DFT results

YMn3Ge2 [P6_3/mmc] was studied in r²SCAN, where its nearest neighbours (Mn–Ge) equals 2.51 Å, its nearest neighbours (Mn–Mn) equals 2.66 Å and its nearest neighbours (Y–Ge) equals 3.03 Å.

Within r2SCAN+rVV10, Ag2InSbS4 [Pmn2_1] is found to have a distance to the next valence band of 0.30 eV.

Tl3Tm3PaS8 [R-3m] was studied in HSE06 (remark: 4f levels left out), where its computed least direct gap equals 1.78 eV.

Co2Ge3O8 [C2/m] was studied in r2SCAN+U, where its bulk modulus equals 169 GPa.

GdTaO4 [Cmc2_1] was studied in r²SCAN, where its quadrupole coupling size (Ta) equals 596 MHz and its highest NQR line (Ta) equals 118 MHz.

Within r²SCAN, Y5Bi2 [C2/c] is found to have a Curie temperature of 206 K, a mean field temperature of 351 K, a Curie Weiss temperature of 351 K and a magnon bandwidth of 263 meV.

Within r²SCAN, Na2PbNpS4 [P2/m] is found to have an electron effective mass of 12.00 electron masses.

C12H18Co3N4O18 [P-1] was studied in r2SCAN+U+rVV10, where its electron effective mass equals 8.70 electron masses.

CaAl2As2 [R-3m] was studied in HSE06, where its computed least direct gap equals 1.60 eV and its computed band gap with spin-orbit coupling equals 0.73 eV.

Sc6Sb3As2Se [C2/m] was studied in r²SCAN, where its bulk modulus equals 79 GPa.

In3Te4 [R-3m] was studied in r2SCAN+rVV10, where its unscreened plasma energy of free electrons equals 3.20 eV, its least unscreened plasma energy over polarisations equals 1.61 eV, its lowest plasmon equals 14.61 eV, its interband onset equals 0.68 eV, its sunlight absorbed by an opaque piece equals 57 % and its daylight through a 10 nm film equals 30 %.

Cu2AsTeSe2 [Cmc2_1] was studied in r²SCAN, where its mean Bader charge (Cu) equals 0.40 e, its mean Bader charge (As) equals 0.33 e, its mean Bader charge (Te) equals -0.14 e and its mean Bader charge (Se) equals -0.50 e.

Within r2SCAN+U, RbTl2PuBr6 [P2_1/c] is found to have a sizes of spin moments (with spin-orbit coupling, Pu) of 4.64 μB and a net spin moment (with spin-orbit coupling) of 4.85 μB per formula unit.

Within HSE06, RbPtWO6 [Imma] is found to have a computed band gap of 0.07 eV.

TlPaBr6 [C2/m] was studied in r2SCAN+rVV10, where its field gradient Vzz (Tl) equals -6.59 ×10²¹ V/m², its field gradient's asymmetry (Tl) equals 0.49, its field gradient Vzz (Pa) equals -3.18 ×10²¹ V/m² and its field gradient's asymmetry (Pa) equals 0.24.

The 121Sb Mössbauer spectrum of K5SnSb3 [P21/c] was studied in r2SCAN+rVV10, where its mean isomer shift against InSb equals 0.39 mm/s.

Within r²SCAN, Sc3PtSi3 [Pnma] is found to have a states at the Fermi level of 0.54 per eV per atom.

Within r²SCAN, ZrTa2NbB4 [Pmm2] is found to have a plasma frequency of 3.78 eV, a rms Fermi velocity of 5.29 ×10⁵ m/s, a resistivity times mean free path of 19.6 ×10⁻¹⁶ Ω m², a lowest plasma frequency of 2.93 eV, a highest plasma frequency of 4.65 eV and a resistivity times mean free path along best axis of 13.6 ×10⁻¹⁶ Ω m².

Within r2SCAN+U, Rb2CoV2O7 [P-421m] is found to have a volume of 17.8 Å³ per atom.

CsZnCl3 [C2/m] was studied in r2SCAN+rVV10, where its formation energy equals -1.86 eV per atom.

Within HSE06, Cs2KPuO5 [Immm] is found to have a computed band gap of 3.13 eV.

Rb2Ba6Sb5HO [I4/mcm] was studied in r2SCAN+rVV10, where its shear modulus equals 17.0 GPa, its Young's modulus equals 42.4 GPa, its Poisson ratio equals 0.25, its density equals 4.93 g/cm³, its hydrostatic bulk modulus equals 27.5 GPa and its universal anisotropy index equals 0.15.

Ni2PdPtSn2 [P4mm] was studied in r²SCAN, where its formation energy equals -0.27 eV per atom.

RbMnSe2 [I-4m2] was studied in HSE06, where its computed band gap equals 0.00 eV.